DFT results

1. hexagonal Ni$_2$La$_2$AsP in P$\bar{6}$m2: r2SCAN cell volume per atom 20 Å³ per atom
2. cubic TlPd$_2$Mg in Fm$\bar{3}$m: r2SCAN cell volume per atom 17 Å³ per atom
3. orthorhombic ScRb$_3$OF$_4$ in Immm: r2SCAN cell volume per atom 19 Å³ per atom
4. trigonal ZnHfP$_2$ in P3m1: r2SCAN cell volume per atom 19 Å³ per atom